We ran HSE06 on an Al_Hf center in ferroelectric orthorhombic hafnia (net spin 1 μB at charge 0 and 0 μB at charge -1) (remark: the same atoms are lower as another defect) and found that its ΔQ in the one-dimensional configuration coordinate diagram (0/-1) is 3.43 amu^½ Å and its largest atom displacement on changing charge state, 0/-1 is 0.20 Å.
When Mg on Si's site next to Si on N's site in β-Si3N4 in P63/m (on the N site with 3 Si neighbours at a mean 1.73 Å, net spin 1 μB at charge 0 and 0 μB at charge -1, in a metastable form at charge -1) is calculated with HSE06, the ΔQ in the one-dimensional configuration coordinate diagram (0/-1) is 1.80 amu^½ Å and the largest atom displacement on changing charge state, 0/-1 is 0.27 Å.
We ran r²SCAN on a Wᵢ center in sapphire (aluminum oxide) (net spin 0 μB at charge +6 and 1 μB at charge +5, in a metastable form at charge +5) (remark: the same atoms are lower as another defect; one charge is never the lowest (negative U); an unsure charge correction; one charge would lose its carrier to a band) and found that its ΔQ in the one-dimensional configuration coordinate diagram (+6/+5) is 1.10 amu^½ Å and its largest atom displacement on changing charge state, +6/+5 is 0.07 Å.
When the V_C-P_Si associate in 4H-silicon carbide (on the quasi-cubic site of C and the quasi-cubic site of Si, net spin 1 μB at charge +2 and 0 μB at charge +1, in a metastable form at charge +1) is calculated with HISS, the ΔQ in the one-dimensional configuration coordinate diagram (+2/+1) is 1.22 amu^½ Å and the largest atom displacement on changing charge state, +2/+1 is 0.11 Å.
We ran HISS on Au on Ge's site in rutile GeO2 in P42/mnm (net spin 1 μB at charge 0 and 2 μB at charge -1) and found that its ΔQ in the one-dimensional configuration coordinate diagram (0/-1) is 1.30 amu^½ Å and its largest atom displacement on changing charge state, 0/-1 is 0.12 Å.
When the Fᵢ-Se_Si associate in diamond cubic silicon in #227 (net spin 0 μB at charge +1 and 1 μB at charge 0) is calculated with r²SCAN (remark: it has rearranged away from the named sites; depends on the cell's size), the ΔQ in the one-dimensional configuration coordinate diagram (+1/0) is 2.75 amu^½ Å and the largest atom displacement on changing charge state, +1/0 is 0.54 Å.
We ran DD-r2SCAN on the V_O-Al_Si associate in alpha-quartz silicon dioxide in #154 (net spin 0 μB at charge +1 and 1 μB at charge 0, in a metastable form at charge 0) (remark: one charge is never the lowest (negative U)) and found that its ΔQ in the one-dimensional configuration coordinate diagram (+1/0) is 4.13 amu^½ Å and its largest atom displacement on changing charge state, +1/0 is 0.64 Å.
We ran DD-r2SCAN on a Ti_Zn center in zinc-blende ZnSe (net spin 0 μB at charge +2 and 1 μB at charge +1) and found that its ΔQ in the one-dimensional configuration coordinate diagram (+2/+1) is 2.39 amu^½ Å and its largest atom displacement on changing charge state, +2/+1 is 0.09 Å.
We ran HSE06 on an Oᵢ center in cubic yttria (net spin 1 μB at charge +1 and 0 μB at charge 0) and found that its ΔQ in the one-dimensional configuration coordinate diagram (+1/0) is 3.84 amu^½ Å and its largest atom displacement on changing charge state, +1/0 is 0.47 Å.
When Si on Hf's site near the interface of monoclinic HfO2(001) on amorphous SiO2 (1.3 Å into the monoclinic HfO2 from interface 1, at a site bonded to 7 O) is calculated with HSE06 (remark: one site in one model; involves a charge at which the stack's own anions bond to each other; this method missed its lab check; includes rebonding), the ΔQ = (Σ m_i ΔR_i²)^½ between charge states +2 and 0 is 12.2 amu^½ Å.
We ran HSE06 on O_i near the a-HfO₂/a-Al₂O₃ interface (1.8 Å into the amorphous HfO2 from interface 1, bonded to 2 Al + 1 O at charge +2, bonded to 4 Al at charge -2) (remark: one site in one model; the glass itself may hold the carrier; the defect moves or rebonds away from this site; its depth differs with its charge; this method missed its lab check; includes rebonding) and found that its ΔQ = (Σ m_i ΔR_i²)^½ between charge states +2 and 0 is 26.6 amu^½ Å.
When interstitial hydrogen near the Si₃N₄/Si(111) heterointerface (5.8 Å into the Si from interface 1, bonded to 2 Si at charge +1, bonded to 1 Si at charge -1) is calculated with HSE06 (remark: one site in one model; this method missed its lab check; includes rebonding), the ΔQ = (Σ m_i ΔR_i²)^½ between charge states +1 and -1 is 4.7 amu^½ Å.
We ran DD-r2SCAN on Na on Ga's site in β-Ga2O3 in C2/m (on the Ga site with 6 O neighbours at a mean 2.00 Å, net spin 0 μB at charge 0 and 1 μB at charge -1) and found that its ΔQ in the one-dimensional configuration coordinate diagram (0/-1) is 5.74 amu^½ Å and its largest atom displacement on changing charge state, 0/-1 is 0.79 Å.
We ran HSE06 on a V_Sn center in rutile stannic oxide (net spin 1 μB at charge -1 and 2 μB at charge -2, in a metastable form at charge -1) (remark: may be a broken-symmetry spin state; one charge is never the lowest (negative U)) and found that its ΔQ in the one-dimensional configuration coordinate diagram (-1/-2) is 2.79 amu^½ Å and its largest atom displacement on changing charge state, -1/-2 is 0.15 Å.
We ran HISS on the P_Ge-As_Ge associate in diamond-cubic germanium in #227 (net spin 1 μB at charge +1 and 0 μB at charge 0, in a metastable form at charge 0) (remark: the pair isn't bound at some charges) and found that its ΔQ in the one-dimensional configuration coordinate diagram (+1/0) is 2.48 amu^½ Å and its largest atom displacement on changing charge state, +1/0 is 0.25 Å.
When O_i near the a-Al₂O₃/a-InGa₃Zn₂O₈ interface (2.2 Å into the amorphous InGa3Zn2O8 from interface 1, bonded to 1 Al + 1 In + 1 Zn at charge +2, bonded to 2 Al + 1 Ga + 1 Zn at charge -2) is calculated with HSE06 (remark: one site in one model; a metastable level; includes a wider rearrangement of the stack; the defect moves or rebonds away from this site; not converged with the cell's size; this method missed its lab check; includes rebonding), the ΔQ = (Σ m_i ΔR_i²)^½ between charge states +1 and 0 is 22.3 amu^½ Å.
We ran r²SCAN on a Re_C center in cubic diamond (carbon) (net spin 2 μB at charge +1 and 1 μB at charge 0) and found that its ΔQ in the one-dimensional configuration coordinate diagram (+1/0) is 0.19 amu^½ Å and its largest atom displacement on changing charge state, +1/0 is 0.01 Å.
When O_i near the a-ZrO₂/a-Al₂O₃ interface (1.2 Å into the amorphous Al2O3 from interface 2, bonded to 1 Al + 1 O + 1 Zr at charge 0, bonded to 2 Al + 1 Zr at charge -2) is calculated with HSE06 (remark: one site in one model; the defect moves or rebonds away from this site; not converged with the cell's size; its depth differs with its charge; this method missed its lab check; includes rebonding), the ΔQ = (Σ m_i ΔR_i²)^½ between charge states 0 and -2 is 16.7 amu^½ Å.
We ran HSE06 on N on O's site in monoclinic ZrO2 in P21/c (on the O site with 3 Zr neighbours at a mean 2.09 Å, net spin 1 μB at charge 0 and 0 μB at charge -1, in a metastable form at charge -1) (remark: one charge is never the lowest (negative U)) and found that its ΔQ in the one-dimensional configuration coordinate diagram (0/-1) is 2.17 amu^½ Å and its largest atom displacement on changing charge state, 0/-1 is 0.14 Å.
When an Au_In center in cubic indium(III) oxide (on the In site with 6 O neighbours at a mean 2.18 Å, net spin 1 μB at charge +1 and 0 μB at charge 0, in a metastable form at charge 0) is calculated with DD-r2SCAN (remark: one charge is never the lowest (negative U)), the ΔQ in the one-dimensional configuration coordinate diagram (+1/0) is 2.93 amu^½ Å and the largest atom displacement on changing charge state, +1/0 is 0.36 Å.
When O on As's site next to interstitial H in zinc-blende GaAs in F-43m (net spin 1 μB at charge +1 and 0 μB at charge 0, in a metastable form at charge 0) is calculated with HISS (remark: one charge is never the lowest (negative U); it has rearranged away from the named sites), the ΔQ in the one-dimensional configuration coordinate diagram (+1/0) is 9.76 amu^½ Å and the largest atom displacement on changing charge state, +1/0 is 0.79 Å.
When Fe on Ti's site in rutile TiO2 in P42/mnm (net spin 4 μB at charge +2 and 3 μB at charge +1) is calculated with HISS (remark: one charge is never the lowest (negative U); the spin is unsure; depends on the cell's size), the ΔQ in the one-dimensional configuration coordinate diagram (+2/+1) is 2.67 amu^½ Å and the largest atom displacement on changing charge state, +2/+1 is 0.24 Å.
We ran HISS on a vanadium-on-silicon substitution in sinoite (disilicon dinitride oxide) (net spin 1 μB at charge 0 and 2 μB at charge -1) and found that its ΔQ in the one-dimensional configuration coordinate diagram (0/-1) is 1.49 amu^½ Å and its largest atom displacement on changing charge state, 0/-1 is 0.18 Å.
When a Na_In center in zinc-blende indium(III) phosphide (net spin 1 μB at charge -1 and 0 μB at charge -2) is calculated with HSE06, the ΔQ in the one-dimensional configuration coordinate diagram (-1/-2) is 3.95 amu^½ Å and the largest atom displacement on changing charge state, -1/-2 is 0.36 Å.